Simulation summary

With GGA-PBEsol, we obtain for Ni8Li3Cu [P-3m1] an atomic volume of 10.7 Å^3/atom.
With MACE-MPA-0 (machine-learned potential), we obtain for Cu3Al [I4/mmm] an atomic volume of 12.5 Å^3/atom.
With GGA-PBEsol, we obtain for La2Pt4ZnAg3 [C222] (-1% biaxial strain in the (100) plane) an atomic volume of 19.7 Å^3/atom.
Calculations on Ag2HgSnS2Se2 [C2] with MACE-MPA-0 (machine-learned potential) yield an atomic volume of 27.3 Å^3/atom.
With HSE, we obtain for LaAuGe2 [R-3m] an atomic volume of 21.8 Å^3/atom.
Calculations on LaRh2NiB [P4/mmm] with DFT-LDA yield an atomic volume of 14.2 Å^3/atom.
With HISS, we obtain for Pb3SnSe4 [R-3m] an atomic volume of 28.6 Å^3/atom.
Calculations on MgHg3RhNi [C2/m] (at a pressure of 12 GPa) with r²SCAN yield an atomic volume of 18.0 Å^3/atom.
Calculations on V2RhC [R3m] with r²SCAN+SOC yield an atomic volume of 11.4 Å^3/atom.
Calculations on RbY2AgS4 [P-6m2] with PBEsol+SOC yield an atomic volume of 23.5 Å^3/atom.
Calculations on Sn5Pb4Si [R3m] with MACE-MPA-0 (machine-learned potential) yield an atomic volume of 36.4 Å^3/atom.
Calculations on ScPdZn [Cmcm] with GGA-PBEsol yield an atomic volume of 16.7 Å^3/atom.